First-principles data

monoclinic K₂AgF₆ (C2/m), compare: mixture by RPBE against the same mixture => energy above the competing-phase mixture (RPBE) -15 meV per atom
rhombohedral Ca₂Ni₅B₂ (R3̄m) by PBE => D_calc 5.68 g cm⁻³, energy relative to the most stable decomposition products 8 meV per atom, cohesive energy 4.80 eV atom⁻¹, electronic DOS g(EF) 0.51 per eV per atom